Calculated properties

At the HSE06-D3(BJ)//r²SCAN+rVV10 level, the reaction [CH3O3S]* + Mo(CO)6 → [CH3O3S]Mo(CO)5* + CO at a full inhibitor layer of methanesulfonic acid (bound by MeSO3H + OH* → CH3SO3* + H2O; 3.4 per nm²), less one molecule per cell, on amorphous SiO₂ surface bearing 4.1 OH groups per nm² (1.45 nm² cell) (remark: not checked against measurements; one patch of a glass that a learned potential made; the slab has a lower form) shows a transition-state energy (relative to the separated reactants) of 0.68 eV, an activation barrier (from the adsorbed state) of 1.64 eV, a reaction energy (from the separated reactants to the adsorbed products) of 0.30 eV and a reaction energy (from the separated reactants to the separated products) of 0.50 eV.